r²SCAN+rVV10 run on initially unpassivated silver (111) surface with hydrogen adsorbed to an areal density of 1.2 atoms/nm², 0.86 nm² cell finished: number of broken back bonds per cell = 0
r²SCAN+rVV10 run on initially pristine α-Al2O3(1-102) after substitution of 2 F for each of 4.1 O atoms per nm², 1.22 nm² cell (remark: a rebuilt layer, which a real surface needn't reach) finished: number of broken back bonds per cell = 3